Calculated properties

Task: estimate the r2SCAN+rVV10 result for L10 NiFe (space group P4/mmm) (remark: doubtful: it includes the strain energy of another functional's geometry).
Answer: energy per atom referenced to the P42/mmc structure -19.34 meV per atom